Computed values

Crystal, Space group, System, Functional, Result, experiment
C1 Hf2 N3 Si1 Zr3, Imm2, -, PET-MAD-S 1.6 (machine-learned potential), cell volume per atom 13.6 Å³/atom, -
ordered GaTe0.25Se0.75, P3m1, uniaxially strained by -0.5% along [0001], HSE06@PBE, calculated energy gap 1.05 eV, -
Ba2 O6 Sn1 Ti1, Fm-3m, "(001)-plane biaxial strain: +1.6%, cell clamped out of plane", PBE, E_strain 7.272 meV per atom; mean in-plane normal stress in the tension-positive convention 4.974 GPa, -
Nb2O5, P2/m, -, LDA, "calculated direct gap Eg,dir 2.422 eV", "Nb2O5 (orthorhombic, Pbam): band gap 3.5 eV"
O2 Rh1, -, 2D sheet, r2SCAN, work function Φ 7.14 eV, -
Cd1 Pb1 Ti2, Pmmm, under biaxial strain of +0.75% in the (001) plane, PBEsol, N(E) within ~0.2 eV of EF 0.830 states/eV per atom; average Fermi velocity 3.147 10⁵ m/s; E_strain 1.160 meV per atom; mean in-plane normal stress in the tension-positive convention 1.410 GPa, -
rhombohedral BiFeO3, R3c, under biaxial strain of -1.5% in the (0001) plane, PBEsol, calculated energy gap 0.80 eV, -
Ni2GeSi, Pmc21, +3% biaxial strain in the (001) plane, LDA, unit-cell parameter a 3.497 Å; length of lattice vector b 5.746 Å; c 4.998 Å; density ρ 7.213 g/cm^3; ⟨dNN⟩ 2.283 Å; minimum distance from Ni to its nearest neighbors 2.260 Å, -